Calculated properties

Compound & Symmetry & System & Functional & Remark & Result \\
\hline
wurtzite AlN & - & Ga_Al-Zr_Al & r²SCAN & - & lowest calculated energy vs. the NN pair (charge +1, separation 4.37 Å) 0.00 eV \\
zinc-blende BeSe & F-43m & Al on Be's site, in the growth that favours it most & r2SCAN with HSE06 band edges & further charges may be stable & formation energy (charge +1, Fermi level at VBM) -1.41 eV; formation energy (charge -1, Fermi level at VBM) 5.79 eV \\
orthorhombic MgCoBO₄ & Pnma, #62 & Pr_Mg center & r2SCAN with HSE06 band edges & - & emission FWHM at 300 K for hole capture in charge state 0 0.46 eV \\
zinc blende AlAs & - & Taᵢ diffusion, q = +2, unpaired electrons: 3 & RPA+ on HSE06's orbitals & If the spin changes on the way, to 1 unpaired electrons, the barrier in r2SCAN could be as low as 2.27 eV; If the spin changes on the way, to 1 unpaired electrons, the barrier in HSE06 could be as low as 2.34 eV & 3D migration barrier 2.55 eV \\
TiSe3 & P21/m & - & HSE06 & - & calculated monolayer band gap 0.66 eV \\
wurtzite GaN & P6₃mc, #186 & P_N-Liᵢ & HSE06 & - & magnetic moment (q = +1) 0 Bohr magnetons \\
monoclinic Li₂HfO₃ & C2/c, #15 & Nb_Hf center & HSE06 & - & trap level Et − Ev (+1/0) 4.11 eV; trap depth Ec − Et (+1/0) 1.91 eV; trap level Et − Ev (0/-1) 4.72 eV; trap depth Ec − Et (0/-1) 1.30 eV; trap level Et − Ev (-1/-2) 5.36 eV; trap depth Ec − Et (-1/-2) 0.65 eV \\
triclinic FeC₆H₂O₄N₂·2H₂O & P-1, #2 & (110)-oriented surface, top layer O, then 2 H, from the bulk band edges & r2SCAN+rVV10 & - & ionisation energy 5.18 eV \\
Sr5As2OS & P4/mmm & (001) surface, ending in Sr over As and, on the other side, ending in SrS over Sr & r2SCAN+rVV10 & - & surface energy γ̄ (mean of top and bottom surfaces) 0.60 J/m2; filled surface-state position with respect to the VB maximum 0.16 eV; mean direction-averaged surface stress (tensile positive) 1.0 N/m \\
monoclinic Ba₂B₄Se₁₃ & P2₁/c, #14 & F_Se center, 4e site at (0.46, 0.23, 0.94), most favorable growth conditions for the defect & r2SCAN with HSE06 band edges & - & defect formation energy at mid-gap 0.87 eV \\
tetragonal ordered In₀.₅Ga₀.₅N & I-42d, #122 & Ga_In center, chemical potential limit: equilibrium with host decomposition phases & r2SCAN with HSE06 band edges & - & formation energy (charge 0, Fermi level at VBM) 0.17 eV \\
cubic Sc₆Sn₂C & Fm-3m, #225 & (111)-oriented surface, top layer Sc₃Sn, then C & r²SCAN & - & surface energy σ 1.06 J/m2 \\